Simulation summary

RbAg2AsS4 (I222) was studied in r²SCAN+rVV10, where its number of electrons in occupied 4p states per Rb atom equals 6.0, its band center ε_4p − E_VBM of occupied Rb states equals -10.81 eV, its number of electrons in occupied 4d states per Ag atom equals 9.8, its band center ε_4d − E_VBM of occupied Ag states equals -3.85 eV, its number of electrons in occupied 4s states per As atom equals 1.4 and its band center ε_4s − E_VBM of occupied As states equals -13.98 eV.

Within r²SCAN+rVV10, IrBa₃ (No. 193) is found to have a number of electrons in occupied 5p states per Ba atom of 6.0, an occupied Ba 5p band centre relative to EF of -13.97 eV, a number of electrons in occupied 5d states per Ir atom of 8.8 and an occupied Ir 5d band centre relative to EF of -1.82 eV.

Within r²SCAN+U, MgFeVMo3O14 (P21) is found to have a number of electrons in occupied 2p states per O atom of 4.8 and a band center ε_2p − E_VBM of occupied O states of -2.39 eV.

PuHgO₄ (No. 14) was studied in r²SCAN+U, where its number of electrons in occupied 5d states per Hg atom equals 9.7, its band center ε_5d − E_VBM of occupied Hg states equals -5.27 eV, its number of electrons in occupied 6d states per Pu atom equals 1.6, its band center ε_6d − E_VBM of occupied Pu states equals -3.59 eV, its number of electrons in occupied 5f states per Pu atom equals 4.8 and its band center ε_5f − E_VBM of occupied Pu states equals -1.77 eV.

Y2GeSi (P21/m) was studied in r2SCAN, where its number of electrons in occupied 3p states per Si atom equals 2.9 and its occupied Si 3p band centre relative to EF equals -2.88 eV.

Within r2SCAN, Sn₂InMg₂ (No. 127) is found to have a number of electrons in occupied 5p states per Sn atom of 3.3 and an occupied Sn 5p band centre relative to EF of -2.85 eV.

Pt₃FeV (No. 15) was studied in r2SCAN, where its number of electrons in occupied 3d states per V atom equals 3.8, its occupied V 3d band centre relative to EF equals -2.17 eV, its number of electrons in occupied 3d states per Fe atom equals 6.5, its occupied Fe 3d band centre relative to EF equals -3.56 eV, its number of electrons in occupied 5d states per Pt atom equals 8.9 and its occupied Pt 5d band centre relative to EF equals -3.89 eV.

Within r2SCAN, sarabauite CaSb₁₀O₁₀S₆ is found to have a number of electrons in occupied 3p states per S atom of 4.6 and a band center ε_3p − E_VBM of occupied S states of -2.20 eV.